First-principles data

With PBEsol, we obtain for HfO2 (Pca2₁) doped with Sn at 6.25% of the cation sublattice ((001)-oriented film at 0% epitaxial strain, biaxial, one Hf30Sn2O64 special quasirandom structure, uniform switching through the t-phase) (remark: the same calculation in r2SCAN+rVV10 missed its lab check; real films switch at far lower fields) an intrinsic coercive field from the path's steepest slope (forward) of 19.3 MV/cm and an intrinsic coercive field from the path's steepest slope (backward) of 18.5 MV/cm.
With r2SCAN, we obtain for an In atom (neighbours O at 2.01, 2.12, 2.34, 2.46 and 2.57 Å; H at 1.73 Å; nearest metal Zn at 3.09 Å; 1.73 Å from the defect) at interstitial H (charge -1; as H on metal; nearest metals In at 1.7 Å, Zn at 1.8 Å, In at 2.1 Å, In at 3.3 Å and In at 3.4 Å) in indium zinc oxide (amorphous, 2 In per 1 Zn) (remark: such values missed their lab check, which had only other elements; a learned potential made the glass; usually not the lowest form at this charge) a quadrupole coupling C_Q of ¹¹⁵In of -399 MHz and a field-gradient asymmetry η of 0.84.
With r²SCAN-D4//ωB97X-D3(BJ), we obtain for the pre-abstraction complex for RuF5 + GeH3 → RuF4 + GeH3F (gas phase) (quintet) (remark: not checked against measurements) an enthalpy at 298 K relative to the separated reactants of -77.7 kJ/mol.
With rev-vdW-DF2, we obtain for the band of the skeletal bend at Si bonded to C and three O (mixed with the symmetric Si-O stretch of O bonded to two Si; the higher in wavenumber of 2 such; one mode per cell) at the reacting site after the step O-H* + SiPh(OMe)3 → O-SiPh(OMe)2* + MeOH on a-SiO2 surface at a coverage of 4.1 OH/nm² (cell area 1.5 nm²) (remark: such values missed their lab check in r2SCAN+rVV10; one small patch, and a learned potential made the glass; the product may have lower forms; less sure, as it couples to atoms that were held) a harmonic wavenumber of 746 cm-1.
Calculations on iridium interstitial in amorphous ZrSiO4 (charge -1, Fermi level at the gap centre, ⟨lowest-energy site⟩ averaged over the simulation cells) with DD-PBE0 on r²SCAN geometries (remark: not checked against measurements; a learned potential made the glass) yield a solution energy (against a free Ir atom) of -1.59 eV.
With HSE06, we obtain for an O vacancy near the interface of HfO2/SiO2 on Si(001) (2.8 Å into the amorphous HfO2 from interface 3, the second interface of SiO2 with HfO2, at a site bonded to 4 Hf) (remark: one site in one model; one charge is only metastable; the defect moves or rebonds away from this site; a nearby site is lower; a lower state of another sort isn't counted; a lower structure may be missing; this method missed its lab check) a transition level above valence band of Si (+2/+1) of 1.15 eV, a transition level below conduction band of Si (+2/+1) of -0.02 eV, a transition level above valence band of amorphous HfO2 (+2/+1) of 4.37 eV, a transition level below conduction band of amorphous HfO2 (+2/+1) of 1.18 eV, a transition level above valence band of amorphous SiO2 (+2/+1) of 5.01 eV and a transition level below conduction band of amorphous SiO2 (+2/+1) of 2.47 eV.
Calculations on the reaction Ti-O + NH3 → Ti-NH2 + H-O of one molecule with one Ti-O bond in glassy TiSi2O6 (one 2.18 Å bond screened for low product energy, nearest neighbours 6 O for the attacked Ti and 3 Ti for the leaving O, whose remaining bonds lie 92° and 98° from this one) with r²SCAN+rVV10 (remark: this method missed its lab check on reaction energies; a learned potential made the glass; other bonds change too; the search is unsure in glasses with a metal) yield a free energy of reaction (each gas at 1 bar, 25 °C) of -0.50 eV, a free energy of reaction (each gas at 1 bar, 400 °C) of 0.13 eV and a free energy of reaction (each gas at 1 bar, 900 °C) of 0.91 eV.
Calculations on the tungsten growth reaction WF6(gas) + 3/4 Si2H6(gas) → W(solid) + 3/2 SiF4(gas) + 9/4 H2(gas) with rev-vdW-DF2 (remark: this method missed its lab check, putting depositions too far uphill) yield an electronic reaction energy of -5.05 eV, a reaction free energy with each gas at 1 bar (200 °C) of -6.09 eV, a reaction free energy with each gas at 1 bar (300 °C) of -6.29 eV and a reaction free energy with each gas at 1 bar (400 °C) of -6.50 eV.
Calculations on an In atom (bonded to 5 O and 1 H; to 6 O without the defect; 1.87 Å from the defect) at interstitial H (charge -1; as H on metal; nearest metals Ga at 1.8 Å, In at 1.9 Å, Ga at 2.2 Å, Ga at 3.2 Å and Ga at 3.3 Å) in amorphous 1:4:1 indium-gallium-zinc oxide with HSE06 on r²SCAN geometries (remark: such values missed their lab check, which had only other elements; a learned potential made the glass; usually not the lowest form at this charge; includes a lasting rearrangement of the glass) yield a quadrupole coupling C_Q of ¹¹⁵In of -168 MHz.
With PBEsol ΔSCF on r²SCAN+rVV10 geometries, we obtain for a surface N atom (bonded to 2 H and Si, and to Zn of the adsorbate; donating 2 H bonds to N; level with the adsorbate-free surface's top heavy atom) beside intact adsorbed ZnEt2 on β-Si3N4(10-10) surface with 4.5 NH2 and 4.5 NH groups per nm² (θ = 0.76 nm⁻²) (remark: its lab check passed, but had no case like this) a core-level N 1s binding energy (from the vacuum level of the adsorbate-free surface, calibrated to one measured line) of 402.40 eV and a core-level N 1s binding-energy shift (relative to the substrate's own line) of 0.92 eV.
Calculations on Na/F co-doped BaZrO3 perovskite (1 Na replacing Ba and 1 F replacing O per 8 f.u.) (most favourable arrangement found, vanishing stress tensor, Amm2, pseudocubic setting with a ≤ b ≤ c) with LDA (remark: the same calculation in PBEsol on the r2SCAN+rVV10 structure missed its lab check; its symmetry isn't settled) yield an optical permittivity along a of 4.81, an optical permittivity along b of 4.81 and an optical permittivity along c of 4.67.
Calculations on an In atom (neighbours O at 2.10, 2.15, 2.18, 2.18, 2.25 and 2.39 Å; nearest metal Ga at 3.07 Å; 4.1 Å from the defect) at an O vacancy with one H 6.0 Å away (charge 0; as H on metal; the missing O was bonded to 1 In and 2 Ga; the metals nearest to the vacant site are In at 2.0 Å, Zn at 2.2 Å, Ga at 2.5 Å, Ga at 3.0 Å and In at 3.1 Å) in amorphous 2:3:1 indium-gallium-zinc oxide with HSE06 on r²SCAN geometries (remark: not checked against measurements; a learned potential made the glass; this method's Ga and In couplings were 30 to 70% too small in two measured radicals; the isotropic part lacks core polarization; this form is never the stable one in HSE06) yield an isotropic ¹¹⁵In hyperfine coupling of 218 MHz, a principal ¹¹⁵In hyperfine value (smallest in size) of 212 MHz, a principal ¹¹⁵In hyperfine value (middle in size) of 213 MHz and a principal ¹¹⁵In hyperfine value (largest in size) of 228 MHz.
Calculations on solid Y(C14H26NO2)3 (C14H26NO2 has SMILES COCCN=C(C=C([O-])C(C)(C)C)C(C)(C)C) (molecular solid in P21/c, primitive cell of 4 formula units, assumed to pack like the corresponding erbium compound) with rev-vdW-DF2 (remark: this method missed its lab check on differences between like compounds; this functional's sublimation energies depend on the pseudopotentials) yield a static sublimation energy (no vibrations) of 190.4 kJ/mol, a sublimation enthalpy at 298 K (estimated as the static energy minus 2RT) of 185.4 kJ/mol, an energy to separate the crystal into unrelaxed molecules of 201.0 kJ/mol and an energy change of a free molecule on relaxing from its shape in the crystal of -10.6 kJ/mol.
Calculations on a freestanding 1.19-nm-thick (111)-oriented thin film of Ag (metallic silver) (space group Fm-3m) (slab of 5 atomic layers, ordered H adlayer (6.9 atoms/nm²) on the top surface) with PBEsol on rescaled r²SCAN geometries (remark: not checked against measurements) yield an adsorption energy per H atom (against ½ H2, negative if bound, without zero-point energy) of -0.02 eV.
Calculations on the band of the torsion of OH bonded to Ge (one mode per cell) at the reacting site after the step O-H* + HfCl4 → O-HfCl3* + HCl on OH/H-terminated Ge(100)-(2×1) (one of each per dimer, all OH on the same side of the dimer row) (cell area 1.3 nm²) with r²SCAN+rVV10 (remark: not checked against measurements; the product may have lower forms) yield an infrared intensity (per cell, field normal to the surface) of 0.2 km/mol.
With HSE06, we obtain for a lithium-on-silicon substitution in zircon-type ZrSiO4 a lowest stable charge of -3 e.
Calculations on the reaction SiF4(g) → SiF3* + F* (dissociative adsorption; SiF3 goes to the C atom and F to the Si atom) at an atom of a step's edge and the lower terrace's nearest (bare C and bare Si) on otherwise H-terminated 4H-SiC(0001) with bilayer steps (2.62 nm² surface cell) with r²SCAN+rVV10 (remark: not checked against measurements) yield an adsorption energy before reaction (negative if bound) of -0.26 eV and a reaction energy (from the separated reactants to the product) of -3.27 eV.
With r²SCAN ΔSCF on r²SCAN+rVV10 geometries, we obtain for a Co atom (bonded to 5 C, and to 4 Mo of the surface) of intact adsorbed CoCp2 on clean Mo(110) (θ = 0.89 nm⁻²) (remark: not checked against measurements; partly dissociated, with a bond stretched by over 18%; less sure for a transition metal in a compound) a core-level Co 2p3/2 binding-energy shift (relative to Co bonded to 7 C in gaseous CoCp(CO)2, after adding the adsorbate-free surface's work function) of -3.25 eV, an initial-state part of the Co 2p3/2 shift (relative to Co bonded to 7 C in gaseous CoCp(CO)2, after adding the adsorbate-free surface's work function) of -0.03 eV and a final-state (screening) part of the Co 2p3/2 shift (relative to Co bonded to 7 C in gaseous CoCp(CO)2, after adding the adsorbate-free surface's work function) of -3.22 eV.
Calculations on CH occupying one sulfur site in suspended monolayer GaS with HSE06 (remark: a lower bound, as the guest's own compounds aren't counted; not checked against measurements) yield a formation energy when neutral (Ga-rich, with C from graphite and H from H2 gas) of 1.70 eV and a formation energy when neutral (S-rich, with C from graphite and H from H2 gas) of 3.25 eV.
Calculations on the reaction Si-O + H2 → Si-H + H-O of one molecule with one Si-O bond in glassy Zn2SiO4 (at a single typical bond 1.68 Å long, where the attacked silicon has 4 Si–O bonds and the leaving oxygen has 1 O–Si and 3 O–Zn bonds, the reacting one at 87°, 108° and 108° to the others) with transition-state theory on r²SCAN+rVV10 (remark: not checked against measurements; a learned potential made the glass; other bonds change too; may be several orders of magnitude too high; the search is unsure in glasses with a metal; reducing the cations instead may be far more favourable; the highest of 2 saddles; no tunnelling or back reaction) yield a log10 of the rate constant in s⁻¹ (once the molecule is beside the bond, 25 °C) of -28.1 and a log10 of the rate per bond in s⁻¹ (in equilibrium with the gas at 1 bar, 25 °C) of -36.3.
Calculations on the band of the antisymmetric Al-C stretch of CH3 bonded to Al (mixed with the skeletal bend at Al bonded to two C and two O; one mode per cell) at the reacting site before the step AlMe2* → AlMe* + Me* (earlier: AlMe3 monomer dissociates at its bond to Me) on uncovered amorphous InGaZnO4 (cell area 1.2 nm²) with rev-vdW-DF2 (remark: not checked against measurements; one small patch, and a learned potential made the glass) yield an infrared intensity (per cell, field normal to the surface) of 0.2 km/mol.
With PBEsol on rescaled r²SCAN geometries, we obtain for a freestanding 0.65-nm-thick (0001)-oriented thin film of Os (osmium) (space group P63/mmc) (slab of 3 atomic layers, ordered H adlayer (7.7 atoms/nm²) on the top surface, 300 K, transport along [11-20]) (remark: not checked against measurements) a ballistic conductance per width (Fermi level shifted by -0.2 eV) of 8.94 G₀/nm, a ballistic conductance per width (Fermi level shifted by -0.1 eV) of 9.77 G₀/nm, a ballistic conductance per width (Fermi level shifted by +0.1 eV) of 10.6 G₀/nm and a ballistic conductance per width (Fermi level shifted by +0.2 eV) of 11.1 G₀/nm.
Calculations on gaseous Nb(C9H18N)4 (C9H18N has SMILES CC(C)(C)C(=[N-])C(C)(C)C) (from the crystal with space group Pnna, 4 formula units per primitive cell) with r²SCAN on an unrelaxed geometry taken from a crystal yield an energy of the S = 3/2 state relative to the S = 1/2 state of 275 kJ/mol.
Calculations on the aqueous equilibrium [Ce(H2PO4)2(H2O)6]⁺ ⇌ [Ce(HPO4)(H2PO4)(H2O)4] + 2 H2O + H⁺ (ligand, in any protonation state: phosphate) with r²SCAN-D4/SMD//B3LYP-D4 with no outer waters and a literature proton hydration energy (remark: the same calculation in ωB97M-V/SMD missed its lab check; the method's mean absolute error on like measurements is 4.0 log units; Ce's f orbital was held fixed, which can move it by several kJ/mol) yield a pKa at 25 °C of 3.7.